DFT results

With r²SCAN+U, we obtain for Sr2MnTeO6 (space group R-3, No. 148) a formation energy of -2.42 eV/atom.

With hybrid DFT (HSE06), we obtain for K2Mn2OS2 (space group I4/mmm, No. 139) a calculated band gap of 2.71 eV.